Computed values

MgCp2 adsorbed on bare InP(110), coverage 0.68 per nm², intact by r²SCAN+rVV10 (remark: this method missed its lab check; partly dissociated, with a bond stretched by over 18%) => adsorption energy E_ads (negative = exothermic) -1.19 eV
the reaction NiCp(NO)(g) + 23/4 O2(g) → Ni(s) + 5 CO2(g) + 1/2 N2(g) + 5/2 H2O(g) by CCSD(T) with measured sublimation enthalpies => enthalpy change of the reaction at 298 K -28.03 eV
RhSi (space group No. 62), In dissolved, rich limits from the elemental reference phases or the onset of spontaneous vacancy formation, neglecting secondary compound phases by PBEsol on r²SCAN geometries (remark: not checked against measurements) => equilibrium interstitial diffusion activation energy Q in the Rh-rich limit, measured from its lowest-energy site 5.70 eV, equilibrium interstitial diffusion activation energy Q in the Si-rich limit, measured from its lowest-energy site 4.66 eV
m-phase HfO2(001) contacted on both sides by Ti3AlC(001), O atom (bonded to 1 Al at 2.01 Å, 1 Ti at 2.03 Å and 2 Hf at 2.09 to 2.12 Å; 2.4 Å from the defect's centre; 1.5 Å into the monoclinic HfO2(001) from the electrode's outer plane) at interstitial H (1.8 Å into the monoclinic HfO2(001) from the electrode's outer plane) in a stack by PBEsol ΔSCF on r²SCAN geometries (remark: atoms' shifts narrowly missed their lab check; one small model of the interface; the stack's own moments are left out; the oxide's binding energies are probably too high) => Fermi-level-referenced O 1s binding energy (calibrated with one measured line) 531.41 eV
HfF4(-111), reaction Hf(NMe2)3* + F* → Hf vacancy + HfF(NMe2)3(g) at a top Hf atom (originally bonded to 6 F), 1.78 nm² cell by RPBE//r²SCAN+rVV10 (remark: not checked against measurements; a state may be metastable) => energy to desorb the etch product 0.32 eV
amorphous multicomponent oxide with In, Ga and Zn cations in a mole ratio of 1:1:2, O atom (bonded to 2 In and 1 Ga; 3.33 Å from the defect) at interstitial H (charge -1; as H on metal; nearest metals Zn at 1.7 Å, Zn at 1.8 Å, Zn at 2.8 Å, Zn at 3.0 Å and In at 3.0 Å) by r²SCAN (remark: not checked against measurements; a learned potential made the glass; usually not the lowest form at this charge; without the cell's charged background, about 0.2 eV higher per unit of positive charge; with the core hole its sign may differ) => initial-state contribution to the O 1s binding energy shift from the average over O atoms in the defect-free film -0.02 eV, initial-state oxygen 1s core-electron binding energy minus that of the same atom without the defect 0.01 eV
GaN, substitutional potassium impurity at the gallium site (KGa), charge -2, atom: Ga with 4 N at 1.86 to 1.98 Å, 3.2 Å from the defect by r²SCAN ΔSCF (remark: such values missed their lab check, which had only other elements) => EB(Ga 2p) − EB(Ga 2p, perfect crystal) -0.97 eV, initial-state Ga 2p binding-energy shift with respect to the pristine crystal -0.94 eV, core-hole screening component of the gallium 2p XPS chemical shift vs. the defect-free crystal -0.03 eV
HCl* decomposition into Cl* + H* on aluminum/iridium-terminated IrAl(110) with 7.8 Cl per nm² already adsorbed, supercell area of 1.02 nm² by rev-vdW-DF2 (remark: not checked against measurements; the layer rearranges into a higher form than its reference, and a lower one may exist) => ΔEr (each adsorbed species calculated separately) 0.00 eV
INT2 for Si–O cleavage by H3PO4 in the SiO2 cluster model SiF3-OSiH3 in aqueous solution, no further explicit waters, etchant at 1 mol/L, associative path; at this point: adduct by B3LYP-D4/C-PCM => distance between the central Si and the leaving O 1.897 Å
Ge–Si bond-breaking reaction in the etching of SiGe by aqueous HF2⁻ with NH4⁺, modeled by the Ge(OH)3-SiH3 cluster, explicit solvation by 3 extra waters, 1 molar etchant in preassociated form, associative channel by r²SCAN-D4/SMD//B3LYP-D4 (remark: this method missed its lab check; the change with temperature is unreliable; ωB97M-V's barriers for Ge and SiGe are far above those from measured etch rates) => log10 of the Eyring rate constant per bond (s⁻¹) at 80 °C and 1 M preassociated etchant -10.7
reaction NiCl2* → NiCl* + Cl* on Ni-terminated δ-Ni2Si(100) (axes b < a < c) precovered with 3.8 N(CH3)2 per nm², supercell area of 1.05 nm² by r²SCAN+rVV10//rev-vdW-DF2 (remark: the same calculation in rev-vdW-DF2 missed its lab check on clean surfaces' barriers; the surface itself rearranges; the layer rearranges into a higher form than its reference, and a lower one may exist) => activation energy from the adsorbed reactant 0.12 eV, transition-state energy relative to the gas-phase reactant -2.99 eV, change in transition-state energy from the clean surface, with both energies relative to the gas 0.48 eV
a-GaZnO (Ga:Zn = 1:5), Zn atom (bonded to 4 O at 1.98 to 2.05 Å), melt-quench model no. 7, without defects by r²SCAN (remark: such values missed their lab check; a learned potential made the glass) => C_Q (e²qQ/h) of ⁶⁷Zn -16.3 MHz, quadrupolar asymmetry parameter ηQ 0.65
Si0.5Ge0.5(100), with OH on each dimer's Si and H on its Ge, on alternate sides of the row, recoil ejection of Si(OH) from the surface, kick along the outward normal to the group Si(OH) as a whole, which has 2 Si-Ge and 1 Si-Si bonds to the surface and whose Si lies 2.13 Å below the highest atom, 1.22 nm² cell at 0 K, one trajectory after a recoil of 8.098 eV by r²SCAN molecular dynamics => normal kinetic energy of Si(OH) at 103.3 fs 1.04 eV, normal kinetic energy of Si(OH) at 128.52 fs 0.83 eV
HfO2 on SiO2/Si(110), O atom (bonded to 2 Si at 1.60 Å with an angle of 153°; 2.3 Å from the defect's centre; 1.9 Å into the amorphous SiO2 from the SiO2/HfO2 interface nearest the channel's lower face) at interstitial H (charge -1; 0.6 Å into the amorphous SiO2 from the SiO2/HfO2 interface nearest the channel's lower face) in a stack by r²SCAN ΔSCF on HSE06 geometries (remark: atoms' shifts narrowly missed their lab check; one small model of the interface) => ΔEB(O 1s) relative to the average inside the defect-free amorphous SiO2 on the upper channel surface -0.58 eV
amorphous multicomponent oxide with In, Ga and Zn cations in a mole ratio of 1:4:1, In atom (neighbours O at 2.06, 2.12 and 2.28 Å; nearest metal Ga at 2.80 Å; 1.72 Å from the defect) at an O vacancy with one H 3.0 Å away (charge 0; as a hydroxyl; the missing O was bonded to 1 In and 2 Ga; the metals nearest to the vacant site are Ga at 1.4 Å, In at 1.7 Å, Ga at 1.7 Å, Ga at 3.3 Å and Ga at 3.4 Å) by r²SCAN (remark: a learned potential made the glass; it may ionize in a larger cell) => s-channel spin population in the atom's projector augmented-wave sphere 0.115 electrons, l = 1 projected spin population in the atom's PAW augmentation sphere 0.039 electrons, net spin of d character in the atom's projector augmented-wave sphere -0.001 electrons
the gas-phase abstraction Cu(Me-amd) + Cl → Cu(CH3NC(CH2)NCH3) + HCl, Me-amd: N,N'-dimethylacetamidinate by PW6B95-D3(BJ)//ωB97X-D3(BJ) (remark: the same calculation in ωB97M-V missed its lab check on transition metals' reaction enthalpies) => reaction enthalpy ΔHr (298 K) -30.4 kJ/mol
AgCl surface with (100) orientation, reaction Ag* + Cl* + pyridine(g) → Ag vacancy + AgCl(py)(g) (py = pyridine) at a top Ag atom (originally bonded to 4 Cl), 1.81 nm² supercell by HSE06-D3(BJ)//r²SCAN+rVV10 (remark: not checked against measurements; the whole slab distorted, so it may not be the real surface) => overall reaction energy, normalized per atom removed 1.50 eV
SiH(CH3)3* dissociation into SiH(CH3)2* and CH3* on Mo(110) with 4.5 preadsorbed N(CH3)2 per nm², supercell area of 1.12 nm² by rev-vdW-DF2 (remark: the layer rearranges into a higher form than its reference, and a lower one may exist; the barrier may be too low, as DFT didn't follow the whole path) => Si-C bond length in the transition state (breaking bond) 2.65 Å, transition-state imaginary-mode wavenumber with immobile slab atoms, sign dropped 278 cm-1, Bader charge on the adsorbate in the transition state (net) -0.37 e, zero-point energy correction to the forward activation energy -0.12 eV
GaAs(110) (clean surface), Pt atom (bonded to 4 C, and to As of the surface) of intact adsorbed Pt(MeCp)Me3, coverage 0.74 × 10¹⁴ cm⁻² by r²SCAN+rVV10 (remark: partly dissociated, with a bond stretched by over 18%) => smallest bonded Pt–C distance 2.03 Å, longest Pt–C bond length 2.29 Å, distance from adsorbate Pt to the bonded surface As atom 2.56 Å, height relative to the topmost heavy atom of the surface before adsorption 2.2 Å
cubic Sc2O3 (space group No. 206), substitutional nitrogen impurity at the oxygen site next to a substitutional magnesium impurity at the scandium site (NO–MgSc), charge +3, C1 symmetry, local vibrational mode: the highest of 2, mainly a stretch of O-N by r²SCAN (remark: its lab check passed, but had no case like this) => Δω_harm (¹⁴N → ¹⁵N at the defect N) -22.7 cm-1, ¹⁶O → ¹⁸O isotope shift of the harmonic frequency for an O atom 1.34 Å from the defect N atom -20.5 cm-1
single palladium adatom supported on monolayer HfS2 in the 1T phase by r²SCAN+rVV10 (remark: this method missed its lab check on metal adatoms) => Eb of the adatom relative to the free atom (negative = bound) -3.675 eV
hydroxylated (0001) surface of α-Al2O3 at a bridging OH coverage of 15.3 nm⁻², band of the bend of OH bonded to two Al (mixed with the Mo-F stretch of F bonded to Mo; the 4th highest in wavenumber of 4 such; one mode per cell) at the reacting site before the step O-H* + O-MoF5* → (O)2MoF4* + HF (earlier: MoF6 binds at O-H and loses F as HF), 1.4 nm² surface cell by GGA-PBEsol (remark: not checked against measurements; less sure, as it couples to atoms that were held) => infrared intensity per cell for polarization perpendicular to the surface 0.5 km/mol
one additional He atom incorporated in an amorphous Ru50Ta50 matrix, in one cell, at the most stable site, with nearby atoms Ta 1.96, Ru 2.42, Ru 2.56 Å away, without zero-point energy by RPBE on rescaled r²SCAN geometries (remark: not checked against measurements; a site's energy may be too low, if the glass itself settled; a learned potential made the glass) => solution energy of helium at the most stable site per atom, w.r.t. He gas 2.84 eV
adsorbate-free Rh(111), band of the in-plane vibration of H bonded to three Rh (the higher in wavenumber of 2 such; one mode per cell) at the reacting site after the step N2H4 → NHNH2* + H* (N2H4 dissociates at a bond to H), 1.0 nm² surface cell by rev-vdW-DF2 (remark: such values missed their lab check in r2SCAN+rVV10; the product may have lower forms) => vibrational frequency in the harmonic approximation 764 cm-1
cleavage of the Si-P bond of Si(OH)3-PH2 by water in aqueous solution, with phosphorus-doped silicon represented by this cluster, associative reaction in pure water with 3 more waters included explicitly by r²SCAN-D4/SMD//B3LYP-D4 (remark: this method missed its lab check) => Gibbs energy of activation at 25 °C taken as the largest increase from the reactants or any preceding minimum 77.6 kJ/mol, log10 of the pseudo-first-order Eyring rate constant per bond in s⁻¹ at 25 °C in pure water -0.8
splitting of surface-bound SiBrI2 into surface-bound SiBrI and one iodine adatom on the molybdenum/silicon-terminated (110) face of tetragonal MoSi2 by r²SCAN+rVV10//rev-vdW-DF2 (remark: not checked against measurements) => ΔEr (each adsorbed species calculated separately) -0.17 eV
gaseous pyridine, C atom (bonded to H and 2 C; the lower in binding energy of 2 such; one of 2 alike), isolated gas-phase molecule by CCSD(T) with a fixed core hole on r²SCAN+rVV10 geometries => C 1s BE shift from C with 4 bonded H neighbors in CH4 vapor -0.10 eV
(0001) surface of β-Si3N4 covered by 6.0 NH2 and 6.0 NH per nm², reaction N-Zr(NEtMe)3* + NH3 → N-Zr(NH2)(NEtMe)2* + HNEtMe (co-reactant's ligand exchange; following N-H* + Zr(NEtMe)4 → N-Zr(NEtMe)3* + HNEtMe; the grafted Zr is bonded to one NH and one NH2 of the surface), 1.50 nm² supercell by transition-state theory on r²SCAN+rVV10 (remark: this method missed its lab check on barriers) => log10 of the rate constant in s⁻¹ from the adsorbed state at 300 °C 5.9, log10 of the rate constant in s⁻¹ from the adsorbed state at 400 °C 7.0
CaF2 surface with (111) orientation, ligand transfer F* + Hacac → acac* + HF, which hands acac to a top Ca atom (originally bonded to 7 F), 1.52 nm² supercell by r²SCAN+rVV10 (remark: this method missed its lab check on barriers; a lower path may exist) => intrinsic activation energy (relative to the adsorbed reactant) 0.74 eV, energy of the transition state relative to the isolated reactants -0.16 eV, backward barrier from the adsorbed product state 0.13 eV, overall barrier including desorption (largest rise from any state to a later one) 1.44 eV
SiCl3OH* → SiCl2OH* + Cl* on O-precovered, Si-terminated Mo3Si(110) (11.8 O/nm²), supercell area of 1.35 nm² by harmonic transition-state theory on rev-vdW-DF2 (remark: this method missed its lab check on clean surfaces' barriers; the surface itself rearranges; the layer rearranges into a lower form than its reference; the layer has a lower arrangement that the search missed) => 300 °C reverse rate constant per site at unit coverages, log10(k/s⁻¹) 2.3
Cl-terminated Ge(111) (one Cl per top Ge atom) with 4.8 Cl per nm² additionally adsorbed, 1.25 nm² supercell by r²SCAN+rVV10 (remark: a rebuilt layer, which a real surface needn't reach; from a provisional projection) => average ICOHP of the Cl-Ge bonds for added Cl coordinated to 1 Ge -6.59 eV, average covalent bond order ICOBI between Cl and Ge for newly added Cl bonded to 1 Ge 0.92
monoclinic HfO2 (space group P21/c), Os on Hf's site, charge +2, spin 1, about C1 symmetry, nucleus: O with 1 Os at 1.93 Å and 2 Hf at 2.17 to 2.19 Å, 1.93 Å from the atom with the most spin by HSE06 => ¹⁷O A-tensor eigenvalue of smallest magnitude -1.18 MHz, ¹⁷O principal hyperfine coupling constant (middle by magnitude) 9.57 MHz, principal component of A(¹⁷O) with the largest absolute value -28.7 MHz, A_iso^core(¹⁷O) 11.5 MHz